DFT results

Compound  Case  Functional  Remark  Diffuseness 1 - p of electron scattering (share of drift momentum lost, 0 if specular)  Added resistivity times thickness per surface of a thick film (averaged over current directions) [μΩ cm nm]  Added resistivity times thickness per surface of a thick film (current along [1-10]) [μΩ cm nm]  Added resistivity times thickness per surface of a thick film (current along [001]) [μΩ cm nm]
fluorite AuAl2(110) with 16.3 O atoms per nm², deposited at random and annealed  mean of 2 samples, 153 Å² surface cell  PBEsol with spin–orbit coupling + Boltzmann transport  the same calculation in r2SCAN missed its lab check on pure metals; the bare face reconstructs in this cell  0.882  17.60  20.19  14.99